DFT results

r2SCAN run on La4Ti3O12 (R-3) finished: a-axis lattice thermal conductivity at 300 K (r2SCAN, phonon BTE) = 2.85 W m⁻¹ K⁻¹, κph(300 K) parallel to b from the Peierls–Boltzmann equation at the r²SCAN level = 2.85 W m⁻¹ K⁻¹, lattice thermal conductivity along the c axis at 300 K (BTE, r2SCAN) = 2.58 W m⁻¹ K⁻¹, κ-weighted median phonon MFP (r2SCAN, BTE, 300 K) = 24.7 nm, average lattice thermal conductivity κL at 300 K without isotope scattering (Boltzmann transport equation, r2SCAN) = 2.76 W m⁻¹ K⁻¹, relative weight of four-phonon processes in the scattering of heat-conducting phonons at 300 K (r2SCAN Boltzmann transport) = 13.5 %
r2SCAN run on ZrV2O6 (Cm) finished: crystal density = 4.73 g/cm3, energy relative to competing phases = 74 meV atom⁻¹, atomisation energy per atom = 6.50 eV/atom
r2SCAN+rVV10 run on Hg3CdTe4 (P-43m) (remark: without scattering by electrons) finished: a-axis lattice thermal conductivity at 300 K (r2SCAN, phonon BTE) = 0.57 W m⁻¹ K⁻¹, κph(300 K) parallel to b from the Peierls–Boltzmann equation at the r²SCAN level = 0.57 W m⁻¹ K⁻¹, lattice thermal conductivity along the c axis at 300 K (BTE, r2SCAN) = 0.57 W m⁻¹ K⁻¹, average lattice thermal conductivity κL at 300 K without isotope scattering (Boltzmann transport equation, r2SCAN) = 0.57 W m⁻¹ K⁻¹, phonon thermal conductivity κph in the direction where it is highest, from the Boltzmann equation with r2SCAN at 300 K = 0.57 W m⁻¹ K⁻¹
r2SCAN run on La5S7 (C2/m) finished: bulk modulus = 69 GPa
r2SCAN run on Fe5Zn4 (I4/mmm) finished: atomic volume = 13 Å3/atom
anisotropic Eliashberg theory in r2SCAN run on Ti2Ag5 (I4/mmm) finished: superconducting transition temperature from anisotropic Eliashberg theory in r2SCAN, including any correction for spin-orbit coupling = 0.0 K
phonons at Γ and the response to a field (r2SCAN+rVV10) run on La3AlTe6 (Cmc21) finished: static dielectric constant used in AMSET = 13.6, effective energy of the polar optical phonons = 20 meV
r2SCANh run on Zn3TeSe2 (Cc) finished: calculated energy band gap = 2.3 eV